DFT results

amorphous SiO2 with 4.1 OH per nm², reaction O-H* + SiMe3(NMe2) → O-SiMe2(NMe2)* + CH4 (first ligand exchange), 1.45 nm² cell
functional: rev-vdW-DF2//r²SCAN+rVV10
remark: r2SCAN+rVV10 missed its lab check on barriers; a higher saddle may lie on the way; a lower path may exist; one patch of a glass that a learned potential made
activation energy with respect to the adsorbed reactant: 1.68 eV
transition-state energy relative to the separated reactants: 0.68 eV
reverse barrier from the adsorbed products: 2.61 eV
max(Ej − Ei) over all states i and later states j of the reaction path, including the desorbed state: 1.68 eV

Si(100)-(2×1) surface with every surface dimer terminated by one F per atom, etch step (*Si)2GeF2 + HF(g) → (*Si)GeF3 + *SiH (HF breaking the Ge-Si back bond; once the site has reacted with 1 F2; Ge in place of the reacting Si atom), periodic surface cell, 1.18 nm² in area
functional: HSE06-D3(BJ)//r²SCAN+rVV10
remark: r2SCAN+rVV10 missed its lab check on barriers
reaction barrier with respect to the adsorbed reactant: 1.91 eV
transition-state energy relative to the separated reactants: 1.65 eV
Ea,rev: 1.70 eV
largest cumulative energy rise between any state and a later one on the reaction pathway: 1.91 eV